First-principles data

1. a-InGaZnO$_{4}$ (low density, 5.24 g/cc), O atom (of a hydroxyl; neighbours Zn at 2.20 Å (which has 4 O), In at 2.21 Å (5 O), In at 2.26 Å (5 O); H at 0.975 Å; 0.97 Å from the defect) at interstitial H (charge +1; as a hydroxyl; nearest metals Zn at 2.6 Å, In at 2.6 Å, In at 2.7 Å, Zn at 2.9 Å and Zn at 3.1 Å): HSE06 on r2SCAN geometries (remark: such values missed their lab check; a learned potential made the glass) NQCC C_Q for ¹⁷O -5.87 MHz, quadrupolar asymmetry parameter η$_{Q}$ 0.54